Calculated properties

Formula & Symmetry & Method & Result \\
\hline
Hg$_2$As$_3$Br & C2/c & r²SCAN+rVV10 & mean Bader basin volume (Hg) 25.0 Å³; mean Bader basin volume (As) 23.3 Å³; mean Bader basin volume (Br) 32.6 Å³ \\
Sc$_4$Ni$_3$ & C2/m & r2SCAN & mean Bader basin volume (Sc) 13.3 Å³; mean Bader basin volume (Ni) 25.0 Å³ \\
K$_2$S & P6$_3$/mmc & r²SCAN+rVV10 & mean Bader basin volume (K) 20.9 Å³; mean Bader basin volume (S) 40.9 Å³ \\
Sr4Pd5PtP6 & Immm & r2SCAN & mean Bader basin volume (Sr) 17.2 Å³; mean Bader basin volume (Pd) 19.7 Å³; mean Bader basin volume (Pt) 20.7 Å³; mean Bader basin volume (P) 19.5 Å³ \\
TiSb$_3$(PO$_4$)$_6$ & R3 & r²SCAN+U & mean Bader basin volume (Ti) 6.8 Å³; mean Bader basin volume (Sb) 9.4 Å³; mean Bader basin volume (P) 2.8 Å³; mean Bader basin volume (O) 16.0 Å³ \\
TlGaOSe & Pca2$_1$ & r²SCAN+rVV10 & mean Bader basin volume (Tl) 29.7 Å³; mean Bader basin volume (Ga) 10.7 Å³; mean Bader basin volume (O) 15.6 Å³; mean Bader basin volume (Se) 31.9 Å³ \\
Y$_5$Cu$_2$Ag & I4/mcm & r2SCAN & mean Bader basin volume (Y) 20.2 Å³; mean Bader basin volume (Cu) 29.2 Å³; mean Bader basin volume (Ag) 38.5 Å³ \\
Mg$_2$CuZn$_2$ & Cmc2$_1$ & r2SCAN & mean Bader basin volume (Mg) 6.6 Å³; mean Bader basin volume (Cu) 23.1 Å³; mean Bader basin volume (Zn) 22.5 Å³ \\
Bi$_2$ScO$_4$F & P4/mmm & r2SCAN & mean Bader basin volume (Bi) 19.7 Å³; mean Bader basin volume (Sc) 8.5 Å³; mean Bader basin volume (O) 12.5 Å³; mean Bader basin volume (F) 17.2 Å³ \\
HfZr$_5$ & P$\bar{6}$2m & r2SCAN & mean Bader basin volume (Hf) 27.6 Å³; mean Bader basin volume (Zr) 22.4 Å³ \\
La$_2$Ag$_2$Ga & C2/m & r2SCAN & mean Bader basin volume (La) 25.8 Å³; mean Bader basin volume (Ag) 27.7 Å³; mean Bader basin volume (Ga) 23.3 Å³ \\
BaSrPdCu & R3m & r²SCAN+rVV10 & mean Bader basin volume (Ba) 40.3 Å³; mean Bader basin volume (Sr) 40.8 Å³; mean Bader basin volume (Pd) 31.1 Å³; mean Bader basin volume (Cu) 22.9 Å³ \\
Rb$_3$LiCd$_2$F$_9$ & P$\bar{3}$m1 & r2SCAN & mean Bader basin volume (Rb) 23.6 Å³; mean Bader basin volume (Li) 3.1 Å³; mean Bader basin volume (Cd) 12.9 Å³; mean Bader basin volume (F) 14.8 Å³ \\
VMnIr6 & P4/mmm & r2SCAN & mean Bader basin volume (V) 8.4 Å³; mean Bader basin volume (Mn) 9.0 Å³; mean Bader basin volume (Ir) 15.6 Å³ \\
Ca3SnSi2O9 & P21/c & r2SCAN & mean Bader basin volume (Ca) 12.0 Å³; mean Bader basin volume (Sn) 10.2 Å³; mean Bader basin volume (Si) 2.8 Å³; mean Bader basin volume (O) 15.6 Å³ \\
TiO(SO$_4$) & Pnma & r2SCAN & mean Bader basin volume (Ti) 7.0 Å³; mean Bader basin volume (S) 3.4 Å³; mean Bader basin volume (O) 15.8 Å³ \\
C$_{10}$H$_{24}$Br$_3$HgN & P$\bar{1}$ & r²SCAN+rVV10 & mean Bader basin volume (N) 7.2 Å³; mean Bader basin volume (H) 6.5 Å³; mean Bader basin volume (Hg) 24.5 Å³; mean Bader basin volume (C) 8.8 Å³; mean Bader basin volume (Br) 38.4 Å³ \\
Ca$_2$Cu$_4$ZnGa$_3$ & P$\bar{4}$m2 & r2SCAN & mean Bader basin volume (Ca) 13.9 Å³; mean Bader basin volume (Cu) 17.8 Å³; mean Bader basin volume (Zn) 17.1 Å³; mean Bader basin volume (Ga) 19.3 Å³ \\
Ba$_3$FeGe$_5$O$_{14}$ & C2 & r²SCAN+U & mean Bader basin volume (Ba) 24.1 Å³; mean Bader basin volume (Fe) 9.8 Å³; mean Bader basin volume (Ge) 8.0 Å³; mean Bader basin volume (O) 15.3 Å³ \\
CaFeRuSi$_2$ & I$\bar{4}$m2 & r2SCAN & mean Bader basin volume (Ca) 12.6 Å³; mean Bader basin volume (Fe) 13.4 Å³; mean Bader basin volume (Ru) 20.3 Å³; mean Bader basin volume (Si) 17.5 Å³ \\
Y$_{17}$Mg$_{11}$Pt$_8$ & Pmmm & r2SCAN & mean Bader basin volume (Y) 19.2 Å³; mean Bader basin volume (Mg) 25.0 Å³; mean Bader basin volume (Pt) 38.3 Å³ \\
Ba$_2$SrCu$_2$ & P4/mbm & r2SCAN & mean Bader basin volume (Ba) 34.7 Å³; mean Bader basin volume (Sr) 35.7 Å³; mean Bader basin volume (Cu) 36.1 Å³ \\
Al10Fe2U & #63 & r2SCAN & mean Bader basin volume (U) 22.0 Å³; mean Bader basin volume (Fe) 25.9 Å³; mean Bader basin volume (Al) 12.6 Å³ \\
alpha-Nb$_2$C & Pnma & r2SCAN & mean Bader basin volume (Nb) 15.4 Å³; mean Bader basin volume (C) 11.4 Å³ \\
TbP$_5$O$_{14}$ & P2$_1$/c & r2SCAN & mean Bader basin volume (Tb) 13.6 Å³; mean Bader basin volume (P) 2.9 Å³; mean Bader basin volume (O) 15.6 Å³ \\
PrRhC$_2$ & Amm2 & r2SCAN & mean Bader basin volume (Pr) 18.3 Å³; mean Bader basin volume (Rh) 18.3 Å³; mean Bader basin volume (C) 11.1 Å³ \\
CuIn$_2$Se$_3$S & P1 & r²SCAN+rVV10 & mean Bader basin volume (Cu) 14.4 Å³; mean Bader basin volume (In) 20.1 Å³; mean Bader basin volume (Se) 30.8 Å³; mean Bader basin volume (S) 27.9 Å³ \\
Ti$_2$Ir$_9$Zn & P4/mmm & r2SCAN & mean Bader basin volume (Ti) 8.2 Å³; mean Bader basin volume (Ir) 16.1 Å³; mean Bader basin volume (Zn) 9.4 Å³ \\
CaAg$_2$Ge & Cm & r2SCAN & mean Bader basin volume (Ca) 14.2 Å³; mean Bader basin volume (Ag) 23.4 Å³; mean Bader basin volume (Ge) 22.4 Å³ \\
Cr$_4$OF$_{11}$ & P1 & r²SCAN+U & mean Bader basin volume (Cr) 7.3 Å³; mean Bader basin volume (O) 13.2 Å³; mean Bader basin volume (F) 12.8 Å³ \\
Ca$_4$ZnTa$_3$N$_8$ & R$\bar{3}$m & r2SCAN & mean Bader basin volume (Ca) 11.2 Å³; mean Bader basin volume (Zn) 9.6 Å³; mean Bader basin volume (Ta) 10.3 Å³; mean Bader basin volume (N) 13.5 Å³ \\
Hf$_2$TiNi$_2$ & Immm & r2SCAN & mean Bader basin volume (Hf) 16.2 Å³; mean Bader basin volume (Ti) 12.4 Å³; mean Bader basin volume (Ni) 18.6 Å³ \\